Crystal & Case & Method & Remark & Result \\
\hline
amorphous In-Ga mixed oxide with a molar In-to-Ga ratio of 1:1 & O atom (bonded to 1 In and 2 Ga; 3.07 Å from the defect) at an O vacancy holding one H (charge +1; as H on metal; the missing O was bonded to 2 In and 2 Ga; nearest metals Ga at 2.1 Å, In at 2.2 Å, Ga at 2.4 Å, In at 2.9 Å and In at 3.4 Å) & HSE06 on r²SCAN geometries & such values missed their lab check; a learned potential made the glass; the structure isn't a minimum in HSE06 & nuclear quadrupole coupling constant C_Q of ¹⁷O 5.29 MHz \\
amorphous In-Ga-Zn oxide (In:Ga:Zn = 5:1:6) & O atom (neighbours Zn at 1.96 Å (which has 4 O), Zn at 1.98 Å (4 O), Zn at 2.03 Å (4 O), In at 2.20 Å (5 O); 2.44 Å from the defect) at an O vacancy (charge 0; the missing O was bonded to 2 In and 2 Zn; nearest metals In at 1.6 Å, In at 1.9 Å, Zn at 2.3 Å, Zn at 2.7 Å and Zn at 2.9 Å) & HSE06 on r²SCAN geometries & such values missed their lab check; a learned potential made the glass & nuclear quadrupole coupling constant C_Q of ¹⁷O 2.21 MHz; electric field gradient asymmetry parameter 0.77 \\
amorphous phase of In-Ga-Zn-O with 1:3:2 cation stoichiometry & O atom (bonded to 2 Ga and 1 Zn; 2.76 Å from the defect) (the lower in coupling of 2 such) at an O vacancy (charge 0; the missing O was bonded to 1 In and 2 Ga; nearest metals Ga at 1.6 Å, Ga at 1.8 Å, In at 2.5 Å, Ga at 3.0 Å and Zn at 3.2 Å) & r2SCAN & such values missed their lab check; a learned potential made the glass & nuclear quadrupole coupling constant C_Q of ¹⁷O 4.51 MHz; electric field gradient asymmetry parameter 0.44 \\
amorphous In-Zn oxide (In:Zn = 1:1) & O atom (bonded to 2 In and 2 Zn at 1.97 to 2.27 Å), defect-free, quenched sample 5 & r2SCAN & such values missed their lab check; a learned potential made the glass & nuclear quadrupole coupling constant C_Q of ¹⁷O 2.28 MHz; electric field gradient asymmetry parameter 0.82 \\
amorphous In2O3 & O atom (bonded to 4 In; 3.40 Å from the defect) at interstitial H (charge -1; as a hydroxyl; nearest metals In at 2.6 Å, In at 2.7 Å, In at 2.7 Å, In at 2.9 Å and In at 3.5 Å) & LAK on r²SCAN geometries & such values missed their lab check; a learned potential made the glass; it may ionize in a larger cell; metals trap two of the electrons, and in HSE06 such forms are almost never as stable as charge +1; includes a lasting rearrangement of the glass & nuclear quadrupole coupling constant C_Q of ¹⁷O 2.65 MHz \\
amorphous In-Ga mixed oxide with a molar In-to-Ga ratio of 2:1 & O atom (bonded to 3 In at 2.03 to 2.12 Å), quenched, defect-free, sample ID 4 & r2SCAN & such values missed their lab check; a learned potential made the glass & nuclear quadrupole coupling constant C_Q of ¹⁷O 5.46 MHz; electric field gradient asymmetry parameter 0.46 \\
amorphous In-Ga mixed oxide with a molar In-to-Ga ratio of 1:5 & O atom (bonded to 1 In and 2 Ga; 2.97 Å from the defect) at an O vacancy holding one H (charge -1; as H on metal; the missing O was bonded to 3 Ga; nearest metals Ga at 1.4 Å, Ga at 1.9 Å, Ga at 2.0 Å, Ga at 3.2 Å and Ga at 3.5 Å) & LAK on r²SCAN geometries & such values missed their lab check; a learned potential made the glass; metals trap two of the electrons, and in HSE06 such forms are almost never as stable as charge +1 & nuclear quadrupole coupling constant C_Q of ¹⁷O 4.81 MHz \\
amorphous phase of In-Ga-Zn-O with 1:4:1 cation stoichiometry & O atom (bonded to 1 Ga and 2 Zn at 1.84 to 2.02 Å), quenched, defect-free, sample ID 3 & r2SCAN & such values missed their lab check; a learned potential made the glass & nuclear quadrupole coupling constant C_Q of ¹⁷O 3.36 MHz; electric field gradient asymmetry parameter 0.85 \\